Computed values

1. clean W(110), reaction [C6H5N]H* + MoOCl4 → [C6H5N]MoCl4(OH)* at a full inhibitor layer of aniline (bound by aniline → C6H6N* + ½ H2; 2.7 per nm²), 1.48 nm² periodic slab, gas held at 10 Pa: transition-state theory on r2SCAN+rVV10 (remark: not checked against measurements; the product can fall back, so it assumes a further step that takes 1 s; with estimated vibrations) log10 of the net rate per site in s⁻¹, ignoring competing reactions (250 °C) -8.0, log10 of the net rate per site in s⁻¹, ignoring competing reactions (400 °C) -6.2, log10 of the net rate per site in s⁻¹, ignoring competing reactions (550 °C) -5.1
2. TiN(100) (clean surface), Mo(CO)6 adsorbed on a full inhibitor layer of hexanethiol (bound by HexSH → C6H13S* + ½ H2; 5.6 per nm²), less one molecule per cell,, 1.78 nm² periodic slab, gas held at 10 Pa: transition-state theory on r2SCAN+rVV10 (remark: not checked against measurements; with estimated vibrations) log10 of the equilibrium fractional coverage by the intact molecule, ignoring reactions (250 °C) -8.1
3. bare amorphous HfO2, reaction [C4H9S]* + Hf(NMe2)4 → NMe2* + [C4H9S]Hf(NMe2)3 (Hf(NMe2)4 = tetrakis(dimethylamido)hafnium) at a full inhibitor layer of butanethiol (bound by BuSH → C4H9S* + H*; 0.8 per nm²), 1.19 nm² cell, gas at 10 Pa: transition-state theory on optB88-vdW//r2SCAN+rVV10 (remark: not checked against measurements; in the adsorbed product the ligand only bridges to the surface; no saddle was found; one patch of a glass that a learned potential made; the products lie above the transition state; with estimated vibrations) log10 of the net rate per site in s⁻¹, ignoring competing reactions (150 °C) -16.5, log10 of the net rate per site in s⁻¹, ignoring competing reactions (250 °C) -9.1, log10 of the net rate per site in s⁻¹, ignoring competing reactions (350 °C) -4.1
4. α-cristobalite SiO2(101) surface with 4.9 Si-H groups per nm², RuO4 adsorbed, 1.63 nm² periodic slab, gas held at 10 Pa: transition-state theory on rev-vdW-DF2//r2SCAN+rVV10 (remark: not checked against measurements; a lower, reacted state exists) log10 of the equilibrium fractional coverage by the intact molecule, ignoring reactions (250 °C) -9.5
5. clean Ru(0001), reaction Ru(tmm)(CO)3 → Ru(tmm)(CO)2* + CO* (Ru(tmm)(CO)3 = tricarbonyl(trimethylenemethane)ruthenium) at a full inhibitor layer of (tert-butyl)(dimethylamino)dimethylsilane (bound by SiMe2(tBu)(NMe2) → SiC8H20N* + ½ H2; 1.9 per nm²), 1.57 nm² periodic slab, gas held at 10 Pa: transition-state theory on rev-vdW-DF2//r2SCAN+rVV10 (remark: not checked against measurements; from a constrained structure, not a true saddle; the inhibitors move aside, over an unknown barrier; the rate leaves out the wait in a deeper state, so may be far too fast; the top may be a constrained point on the way into the layer; with estimated vibrations) log10 of the rate constant of the reaction from the adsorbed state in s⁻¹ (250 °C) -4.1
6. 2×1 reconstruction of Si(100) with one NH2 and one H coadsorbed on each dimer and NH2 at the same end of every dimer in a row, reaction N-H* + MoCl5 → N-MoCl4* + HCl, supercell area of 1.18 nm²: optB88-vdW//r2SCAN+rVV10 (remark: not checked against measurements; other bonds change too) reaction energy (from the separated reactants to the separated products) -0.65 eV
7. clean Cu(111), bis(acetylacetonato)dicarbonylruthenium adsorbed on a full inhibitor layer of butanethiol (bound by BuSH → C4H9S* + ½ H2; 6.1 per nm²), less one molecule per cell,, supercell area of 1.48 nm²: rev-vdW-DF2//r2SCAN+rVV10 (remark: not checked against measurements) molecular adsorption energy (negative if bound) -0.79 eV
8. non-crystalline Al2O3 with an areal fluorine density of 7.2 atoms nm⁻², reaction [C6H6N]H* + Ru(EtCp)2 → [C6H6N]Ru(EtCp)* + EtCpH (Ru(EtCp)2 = bis(ethylcyclopentadienyl)ruthenium) at a full inhibitor layer of aniline (bound by aniline → aniline*; 0.9 per nm²), 1.11 nm² periodic slab, gas held at 10 Pa: transition-state theory on optB88-vdW//r2SCAN+rVV10 (remark: not checked against measurements; one patch of a glass that a learned potential made; the separated products may be too high; the slab has a lower form; with estimated vibrations) Arrhenius activation energy of desorption of the gaseous product (250 °C) 1.14 eV, log10 of the rate constant of desorption of the gaseous product in s⁻¹ (250 °C) 7.1
9. bare NiSi(010), in the setting Pnma, whose b is the shortest axis, reaction Ru(EtCp)2 → Ru(EtCp)* + EtCp* (Ru(EtCp)2 = bis(ethylcyclopentadienyl)ruthenium) at a full inhibitor layer of (dimethylamino)trimethylsilane (bound by SiMe3(NMe2) → SiC5H14N* + ½ H2; 0.9 per nm²), 1.13 nm² cell: optB88-vdW//r2SCAN+rVV10 (remark: not checked against measurements; the slab has a lower form) reaction energy (from the separated reactants to the adsorbed products) -1.49 eV
10. wurtzite CoO(0001) with 5.7 bridging OH per nm² (a model of cobalt's native oxide), MoO2Cl2 adsorbed on a full inhibitor layer of acetylacetone (enol) (bound by Hacac + OH* → C5H7O2* + H2O; 2.8 per nm²), 1.40 nm² cell, gas at 10 Pa: transition-state theory on r2SCAN+rVV10 (remark: not checked against measurements; with estimated vibrations) log10 of the equilibrium fractional coverage by the intact molecule, ignoring reactions (400 °C) 0.0
11. clean Mo(110), Mo(CO)6 adsorbed on a full inhibitor layer of diethyl sulfide (bound by Et2S → C2H5S* + C2H5*; 2.6 per nm²), supercell area of 1.54 nm²: transition-state theory on optB88-vdW//r2SCAN+rVV10 (remark: not checked against measurements; with estimated vibrations) Arrhenius activation energy of molecular desorption (250 °C) 0.55 eV, log10 of the rate constant of molecular desorption in s⁻¹ (150 °C) 9.9, log10 of the rate constant of molecular desorption in s⁻¹ (250 °C) 11.2, log10 of the rate constant of molecular desorption in s⁻¹ (350 °C) 12.0
12. Cu2O(100) with a bridging-OH density of 5.6 nm⁻² (copper native-oxide model), holding the O-MoOCl3* left when MoOCl4 reacts with O-H* and releases HCl, reaction MoOCl3* + H2 → MoHOCl2* + HCl, 1.43 nm² periodic slab, gas held at 10 Pa: transition-state theory on HSE06-D3(BJ)//r2SCAN+rVV10 (remark: not checked against measurements; its electronic state is in doubt; the precursor's own reaction is doubtful) log10 of the net rate per site in s⁻¹, ignoring competing reactions (150 °C) -8.8, log10 of the net rate per site in s⁻¹, ignoring competing reactions (250 °C) -6.3, log10 of the net rate per site in s⁻¹, ignoring competing reactions (350 °C) -4.7, log10 of the net rate per site in s⁻¹, ignoring competing reactions (450 °C) -3.7